{"compound": "gaseous Al(iPr-amd)2Cl", "system": "from the crystal with space group C2/c, 2 formula units per primitive cell, hypothetical packing copied from the Ga analogue", "method": "rev-vdW-DF2", "dipole moment [D]": 4.69, "mean Al-Cl bond length [Å]": 2.187, "mean Al-N bond length [Å]": 1.978}
{"compound": "isolated system of one neutral germanium atom and one neutral mercury atom", "system": "lowest electronic state found, positive if the Hg end is positive", "method": "scalar-relativistic r2SCAN", "dipole moment (0.8 Å apart) [D]": -1.51, "dipole moment (0.9 Å apart) [D]": -0.33, "dipole moment (1 Å apart) [D]": -0.95, "dipole moment (1.1 Å apart) [D]": -1.02, "dipole moment (1.2 Å apart) [D]": -0.41, "dipole moment (1.3 Å apart) [D]": 0.04}
{"compound": "isolated system of one neutral helium atom and one neutral rubidium atom", "system": "lowest electronic state found, positive if the Rb end is positive", "method": "scalar-relativistic r2SCAN", "dipole moment (0.07 Å apart) [D]": 0.93, "dipole moment (0.1 Å apart) [D]": 0.87, "dipole moment (0.125 Å apart) [D]": 0.71, "dipole moment (0.15 Å apart) [D]": 0.57, "dipole moment (0.2 Å apart) [D]": 0.56, "dipole moment (0.25 Å apart) [D]": 0.71}
{"compound": "gaseous c-C4H2F4", "system": "name: 3,3,4,4-tetrafluorocyclobutene", "method": "ωB97M-V without VV10//ωB97X-D3(BJ)", "dipole moment [D]": 3.44, "mean static electronic polarizability [Å³]": 7.18}
{"compound": "gaseous SiMe3(iPr)", "system": "name: isopropyltrimethylsilane", "method": "ωB97M-V without VV10//ωB97X-D3(BJ)", "dipole moment [D]": 0.12}
{"compound": "gaseous Zn2(C7H12NS2)4 (C7H12NS2 has SMILES S=C([S-])N1CCCCCC1)", "system": "from the crystal with space group P21/c, 2 formula units per primitive cell", "method": "rev-vdW-DF2", "dipole moment [D]": 0.00, "mean Zn-S bond length [Å]": 2.379}
{"compound": "gaseous Ta(NEt)Me3", "method": "PBE0-D3(BJ)", "dipole moment [D]": 0.41, "HOMO energy [eV]": -6.90, "theoretical HOMO-LUMO gap [eV]": 6.15, "zero-point energy [kJ/mol]": 456.4, "standard entropy at 298 K [J/(mol K)]": 490, "harmonic wavenumber of the strongest infrared band [cm-1]": 1380}
{"compound": "gaseous Sb(OH)", "method": "PBE0-D3(BJ)", "dipole moment [D]": 1.43, "HOMO energy [eV]": -5.84, "theoretical HOMO-LUMO gap [eV]": 3.20, "zero-point energy [kJ/mol]": 31.8, "standard entropy at 298 K [J/(mol K)]": 263, "harmonic wavenumber of the strongest infrared band [cm-1]": 611}
{"compound": "gaseous RuF3(NH2)", "system": "name: amidotrifluororuthenium", "method": "ωB97M-V without VV10//ωB97X-D3(BJ)", "remark": "a ground state's spin is unsure", "dipole moment [D]": 4.61}
{"compound": "gaseous W(O)Me", "system": "name: methyloxotungsten", "method": "ωB97M-V without VV10//ωB97X-D3(BJ)", "dipole moment [D]": 2.89}
{"compound": "gaseous ReI3", "system": "name: rhenium triiodide", "method": "ωB97M-V without VV10//ωB97X-D3(BJ)", "dipole moment [D]": 0.47}
{"compound": "gaseous Hf(GeH3)(NMe2)3", "method": "PBE0-D3(BJ)", "dipole moment [D]": 4.17, "HOMO energy [eV]": -6.35, "theoretical HOMO-LUMO gap [eV]": 5.92, "zero-point energy [kJ/mol]": 699.9, "standard entropy at 298 K [J/(mol K)]": 597, "harmonic wavenumber of the strongest infrared band [cm-1]": 2050}